Calculated properties

Ga2SeS2 in Cc; r²SCAN; electron m* at 2° relative to the a–b plane normal 0.20 m_e; electron effective mass along a direction 2° from [100] 0.30 m_e; electron effective mass m_e* along the b direction 0.34 m_e
Rb2Zn3F8 in C2/m; r²SCAN; electron effective mass m_e* along the b direction 0.51 m_e; effective mass of electrons along the crystallographic c axis 0.52 m_e; conduction-band effective mass along the bc-plane normal 0.61 m_e
Na4Sc3PuS8 in R-3m, rhombohedral; r²SCAN; conduction-band effective mass parallel to the ab plane 3.6 m_e; effective mass of electrons along the crystallographic c axis 19 m_e
InSeS in P21/c, monoclinic; r2SCAN+rVV10; electron m* at 8° relative to the a–b plane normal 0.31 m_e; electron effective mass along a direction 8° from [100] 0.52 m_e; electron effective mass m_e* along the b direction 1.6 m_e
MgAl6O10 in Cm, monoclinic; r²SCAN; electron effective mass m_e* along the b direction 0.41 m_e; electron mass parallel to the a-axis 0.41 m_e; out-of-plane (⊥ ab) electron effective mass m* 1.4 m_e
K2TlAuCl6 in P-1; r2SCAN+rVV10; electron m* at 19° relative to the a–b plane normal 0.22 m_e; m_e* at 9° from [110] 0.34 m_e; m_e* at 16° from [1−10] 6.1 m_e
sodium aurate in Cmcm, orthorhombic; r²SCAN; effective mass of electrons along the crystallographic c axis 0.47 m_e; electron effective mass m_e* along the b direction 0.82 m_e; electron mass parallel to the a-axis 3.2 m_e
CsBaFe2Br8 in P1, triclinic; r2SCAN+U+rVV10; electron effective mass m_e* along the b direction 15 m_e